First-principles data

- La9Ni5O19 (Fmm2): HSE06 hybrid DFT E_f -2.8 eV/atom